1. PF<sub>3</sub>* on Al/Ni-terminated NiAl(110) precovered with 4.9 Al(CH<sub>3</sub>)/nm², supercell area of 1.64 nm²: r2SCAN+rVV10//rev-vdW-DF2 (remark: the same calculation in rev-vdW-DF2 missed its lab check on clean surfaces; the clean surface's cell may differ in width) change in adsorption energy relative to the clean surface (positive = weaker binding) -0.01 eV
2. Rh(CH3C(O)CHC(CH2)O)(C2H4)2 adsorbed on Rh(111) precovered with 23.5 B per nm², supercell area of 1.57 nm²: optB88-vdW//rev-vdW-DF2 (remark: the same calculation in rev-vdW-DF2 missed its lab check on clean surfaces; the surface itself rearranges; the layer rearranges into a lower form than its reference; the search may have missed a lower arrangement of the layer; it binds differently on the clean surface) change in adsorption energy relative to the clean surface (positive = weaker binding) -1.26 eV
3. chd adsorbed on Ru(0001) precovered with 1.9 C6H6 per nm², 1.59 nm² cell, chd: 1,3-cyclohexadiene: optB88-vdW//rev-vdW-DF2 (remark: the same calculation in rev-vdW-DF2 missed its lab check on clean surfaces; the clean surface's cell may differ in width) change in adsorption energy relative to the clean surface (positive = weaker binding) 0.62 eV
4. MoI on O-precovered Mo(110) (8.0 O/nm²), supercell area of 1.12 nm²: rev-vdW-DF2 (remark: this method missed its lab check on clean surfaces; the layer rearranges into a higher form than its reference, and a lower one may exist; an adsorbed state may be short-lived) change in adsorption energy relative to the clean surface (positive = weaker binding) 0.92 eV